* Sn₄Si₃Ge [P3m1, No. 156]: MACE-MPA-0 (machine-learned potential) longitudinal speed of sound in a polycrystal 4.223 km/s, transverse speed of sound in a polycrystal 2.133 km/s, elastic Debye temperature 235.4 K
* ScHfZn₂ [Fm3̄m, No. 225]: PET-OMAD-S (machine-learned potential) longitudinal speed of sound in a polycrystal 4.334 km/s, transverse speed of sound in a polycrystal 2.331 km/s, elastic Debye temperature 297.8 K
* Mn₂IrPtSn₂ [P4̄m2, No. 115]: GGA-PBEsol longitudinal speed of sound in a polycrystal 3.880 km/s, transverse speed of sound in a polycrystal 1.661 km/s, elastic Debye temperature 210.0 K
* YPtPdIn [F4̄3m, No. 216]: PET-MAD-S 1.6 (machine-learned potential) longitudinal speed of sound in a polycrystal 3.530 km/s, transverse speed of sound in a polycrystal 1.362 km/s, elastic Debye temperature 171.5 K
* GaAl₄PAs₄ [Imm2, No. 44]: GGA-PBEsol longitudinal speed of sound in a polycrystal 5.853 km/s, transverse speed of sound in a polycrystal 3.312 km/s, elastic Debye temperature 389.7 K
* Mn₂ZnC [R3̄m, No. 166]: GGA-PBEsol longitudinal speed of sound in a polycrystal 6.111 km/s, transverse speed of sound in a polycrystal 3.347 km/s, elastic Debye temperature 505.1 K
* Ta₈VMo₃ [I4mm, No. 107]: GGA-PBEsol longitudinal speed of sound in a polycrystal 4.590 km/s, transverse speed of sound in a polycrystal 2.134 km/s, elastic Debye temperature 280.3 K
* Ca₄Pd₃PtIn₂ [P1, No. 1]: GGA-PBEsol longitudinal speed of sound in a polycrystal 3.948 km/s, transverse speed of sound in a polycrystal 2.036 km/s, elastic Debye temperature 241.3 K